{"formula": "WMoO6", "case": "sheet", "xc": "hybrid DFT (HSE06)", "remark": "doubtful", "electron affinity χ [eV]": 7.91}
{"formula": "Hf2ZrS6", "case": "two-dimensional crystal, isotropic in-plane strain of -0.75%", "xc": "DFT-PBEsol", "electron affinity χ [eV]": 5.31}
{"formula": "ZrS2", "case": "sheet", "xc": "DFT (r2SCAN)", "electron affinity χ [eV]": 5.23}
{"formula": "Ge2Bi3SbTe8", "case": "two-dimensional crystal, isotropic in-plane strain of +1.5%", "xc": "DFT-PBEsol", "electron affinity χ [eV]": 4.46}